DFT results

When Sc_Al in α-Al2O3 (space group R-3c, #167) (total spin moment of 0 μB in the 0 charge state and 1 μB in the -1 charge state) is calculated with r²SCAN (remark: from an extrapolated curve; such barriers missed their lab check, and real ones can be far lower), the classical e⁻ capture barrier (CCD curve crossing, q_initial = 0) is 0.13 eV and the Marcus electron-capture barrier, q = 0 is 0.14 eV.
When Sr_Hf in ordered Hf0.5Zr0.5O2 (space group Pc, #7) (total spin moment of 1 μB in the +1 charge state and 0 μB in the 0 charge state) is calculated with HSE (remark: the same atoms are lower as another defect; the host also self-traps holes; from an extrapolated curve; such barriers missed their lab check, and real ones can be far lower), the classical barrier for hole capture at charge state 0 (configuration-coordinate diagram) is 0.05 eV and the Marcus barrier height for hole trapping at the defect with charge 0 is 0.07 eV.
We ran DD-r2SCAN on the v_O–W_Hf complex in monoclinic HfO2 (O site, CN = 4 (Hf), d_avg = 2.20 Å, M = 1 μB (q = +1), 2 μB (q = 0)) (remark: such barriers missed their lab check, and real ones can be far lower) and found that its classical e⁻ capture barrier (CCD curve crossing, q_initial = +1) is 0.79 eV and its Marcus electron-capture barrier, q = +1 is 0.74 eV.
When Hg_Ge in rutile GeO2 (space group P4_2/mnm, #136) (total spin moment of 0 μB in the +2 charge state and 1 μB in the +1 charge state) is calculated with HISS (remark: such barriers missed their lab check, and real ones can be far lower), the classical barrier for hole capture at charge state +1 (configuration-coordinate diagram) is 0.08 eV and the Marcus barrier height for hole trapping at the defect with charge +1 is 0.08 eV.
We ran HSE on the F_i–N_O complex in quartz (SiO2) (space group P3_221, #154) (total spin moment of 1 μB in the -1 charge state and 0 μB in the -2 charge state) (remark: it has rearranged away from the named sites; the pair isn't bound at some charges; one vibration describes it poorly; such barriers missed their lab check, and real ones can be far lower) and found that its classical e⁻ capture barrier (CCD curve crossing, q_initial = -1) is 0.20 eV and its Marcus electron-capture barrier, q = -1 is 0.13 eV.
We ran r²SCAN on Pt on Si's site next to interstitial O in diamond cubic Si (space group Fd-3m) (net spin 1 μB at charge +1 and 0 μB at charge 0) (remark: one charge would lose its carrier to a band; from an extrapolated curve; such barriers missed their lab check, and real ones can be far lower) and found that its classical e⁻ capture barrier (CCD curve crossing, q_initial = +1) is 1.17 eV.
When the Cd_Ga–Ca_Ga complex in alpha-GaN (spin magnetic moments of 1 and 0 μB in charge states -1 and -2, respectively, metastable in charge state -2) is calculated with HSE (remark: the pair isn't bound at some charges; such barriers missed their lab check, and real ones can be far lower), the classical e⁻ capture barrier (CCD curve crossing, q_initial = -1) is 0.72 eV, the Marcus electron-capture barrier, q = -1 is 0.86 eV and the Marcus barrier height for hole trapping at the defect with charge -2 is 0.31 eV.
When the H_i–C_O complex in monoclinic Ga2O3 (O site, CN = 3 (Ga), d_avg = 1.91 Å, M = 1 μB (q = 0), 0 μB (q = -1)) is calculated with r²SCAN (remark: one charge is never the lowest (negative U); the host also self-traps holes; such barriers missed their lab check, and real ones can be far lower), the classical barrier for hole capture at charge state -1 (configuration-coordinate diagram) is 0.18 eV and the Marcus barrier height for hole trapping at the defect with charge -1 is 0.12 eV.
We ran HISS on Zn_Ti in anatase TiO2 (space group I4_1/amd, #141) (total spin moment of 2 μB in the +2 charge state and 1 μB in the +1 charge state) (remark: the same atoms are lower as another defect; the host also self-traps holes; from an extrapolated curve; such barriers missed their lab check, and real ones can be far lower) and found that its classical barrier for hole capture at charge state +1 (configuration-coordinate diagram) is 0.03 eV and its Marcus barrier height for hole trapping at the defect with charge +1 is 0.03 eV.
When v_Ga in cubic GaP (total spin moment of 3 μB in the 0 charge state and 2 μB in the -1 charge state) is calculated with HSE (remark: the spin is unsure; from an extrapolated curve; such barriers missed their lab check, and real ones can be far lower), the classical e⁻ capture barrier (CCD curve crossing, q_initial = 0) is 2.10 eV and the classical barrier for hole capture at charge state -1 (configuration-coordinate diagram) is 0.13 eV.
We ran HSE on P_Al in wurtzite AlN (space group P6_3mc, #186) (total spin moment of 1 μB in the -1 charge state and 0 μB in the -2 charge state) (remark: one charge is never the lowest (negative U); such barriers missed their lab check, and real ones can be far lower) and found that its classical e⁻ capture barrier (CCD curve crossing, q_initial = -1) is 0.00 eV and its Marcus electron-capture barrier, q = -1 is 0.01 eV.
We ran HISS on a vacancy of C in 3C-SiC (space group F-43m) (net spin 1 μB at charge +1 and 0 μB at charge 0) (remark: a lower electronic state was found; such barriers missed their lab check, and real ones can be far lower) and found that its classical e⁻ capture barrier (CCD curve crossing, q_initial = +1) is 0.01 eV, its Marcus electron-capture barrier, q = +1 is 0.01 eV, its classical barrier for hole capture at charge state 0 (configuration-coordinate diagram) is 0.78 eV and its Marcus barrier height for hole trapping at the defect with charge 0 is 0.67 eV.
We ran HSE on the v_In–Mo_In complex in bixbyite In2O3 (at In sites with 6 O neighbors (average 2.19 Å) and 6 O neighbors (average 2.19 Å), spin moment 0 μB in the +2 charge state and 1 μB in the +1 charge state, with the +1 charge state in a metastable structure) (remark: one charge is never the lowest (negative U); such barriers missed their lab check, and real ones can be far lower) and found that its classical e⁻ capture barrier (CCD curve crossing, q_initial = +2) is 0.07 eV.
When Zn on Sn's site in rutile SnO2 (space group P42/mnm) (net spin 2 μB at charge 0 and 1 μB at charge -1) is calculated with r²SCAN (remark: the same atoms are lower as another defect; from an extrapolated curve; such barriers missed their lab check, and real ones can be far lower), the classical e⁻ capture barrier (CCD curve crossing, q_initial = 0) is 1.01 eV, the Marcus electron-capture barrier, q = 0 is 1.17 eV, the classical barrier for hole capture at charge state -1 (configuration-coordinate diagram) is 0.02 eV and the Marcus barrier height for hole trapping at the defect with charge -1 is 0.02 eV.
When As_Se in cubic ZnSe (total spin moment of 1 μB in the 0 charge state and 0 μB in the -1 charge state) is calculated with HSE (remark: the carrier changes its orbital on the way; such barriers missed their lab check, and real ones can be far lower), the classical e⁻ capture barrier (CCD curve crossing, q_initial = 0) is 0.72 eV, the Marcus electron-capture barrier, q = 0 is 1.45 eV and the Marcus barrier height for hole trapping at the defect with charge -1 is 0.03 eV.
We ran HSE on the Li_i–v_Ge complex in alpha-Ge (total spin moment of 2 μB in the -1 charge state and 1 μB in the -2 charge state) (remark: the spin is unsure; less sure for a partly filled level; depends on the cell's size; from an extrapolated curve; such barriers missed their lab check, and real ones can be far lower) and found that its classical e⁻ capture barrier (CCD curve crossing, q_initial = -1) is 0.73 eV and its classical barrier for hole capture at charge state -2 (configuration-coordinate diagram) is 0.49 eV.